First-principles data

formula, space group, theory, remark, net magnetic moment μ [μB per atom]
W-Ru-Sn compound WRuSn, "F-43m, cubic", r2SCAN+rVV10, -, 0.00
Na2LaSbSe4, "P2/m, monoclinic", r2SCAN+rVV10, -, 0.00
LiAs4O6Cl, "R-3m, rhombohedral", r2SCAN+rVV10, -, 0.00
LiSc2SbO6, Pmn21, r2SCAN, -, 0.00
terbium nickel arsenide TbNiAs, "P63/mmc, hexagonal", PBE, 4f moments left out, 0.00
cesium thallium antimonide Cs2TlSb3, "P63/mmc, hexagonal", PBEsol, -, 0.00
CsMn2AsPo, Cmcm, r2SCAN+rVV10, -, 0.00
barium copper nitride BaCuN, "C2/c, monoclinic", PBE, -, 0.00
yttrium nickel silicide YNi2Si, "P63/mmc, hexagonal", r2SCAN, -, 0.00
FeGeO3 clinopyroxene, -, r2SCAN, -, 0.00
Si2O3ClF, P3, vdW-DF-cx, -, 0.00
Y2SnC6, P-3m1, r2SCAN+rVV10, -, 0.00
NiPdO2, R-3m, PBE, -, 0.00
NaSrFe2O6, Fm-3m, r2SCAN, -, 0.78
sodium nickel oxide NaNi3O6, "Cm, monoclinic", r2SCAN, the magnetic order is undecided, 0.10
rubidium silver gold telluride RbAgAu2Te2, "Cmme, orthorhombic", r2SCAN+rVV10, -, 0.00
Tl2PtCl6, Fm-3m, r2SCAN+rVV10, -, 0.00
LiSc3C4, Immm, r2SCAN, -, 0.00
beryllium cobalt fluoride BeCoF4, "Cmcm, orthorhombic", r2SCAN+U, -, 0.00
Sr-Pt compound SrPt, "Pnma, orthorhombic", r2SCAN, -, 0.00
lithium palladium sulfide LiPdS, "P4/nmm, tetragonal", r2SCAN, the magnetic order is undecided, 0.00
strontium iron ruthenium oxide Sr3Fe2RuO9, "P4/mmm, tetragonal", r2SCAN, -, 0.72
Cr2S2Br, "Pnma, orthorhombic", r2SCAN, -, 1.40
scandium chromium oxide ScCrO3, "R3c, rhombohedral", r2SCAN+rVV10, -, 0.00
lanthanum bismuth selenide LaBiSe3, "Pnma, orthorhombic", PBE, -, 0.00
potassium iron sulfide KFeS2, "C2/c, monoclinic", r2SCAN+rVV10, -, 0.00
rubidium sodium chromium oxide RbNaCrO4, "P-3, trigonal", r2SCAN, -, 0.00
chromium vanadium molybdenum oxide CrVMoO6, "P42nm, tetragonal", r2SCAN+U, -, 0.56
Th2W2Fe15, R-3m, r2SCAN, -, 1.85
thallium chromium tungsten chloride Tl3CrWCl9, "R3m, rhombohedral", r2SCAN, -, 0.00
potassium iron chloride K3FeCl5, "C2/c, monoclinic", r2SCAN+U+rVV10, the magnetic order is undecided, 0.44
BeP2O5F2, "C2/c, monoclinic", r2SCAN+rVV10, -, 0.00